According to HSE03, trigonal MgAu₂ZnGa (space group P3m1) has a cell volume per atom of 18.6 A^3/atom.